First-principles data

- CaTa2O6 [#123]: HSE06 hybrid DFT calculated lowest direct band-gap energy E_dir 4.231 eV, VRH shear modulus G 103.1 GPa, E_VRH 268.1 GPa, single-crystal elastic constant C11 469.7 GPa, single-crystal elastic constant C12 65.38 GPa, single-crystal elastic constant C13 115.9 GPa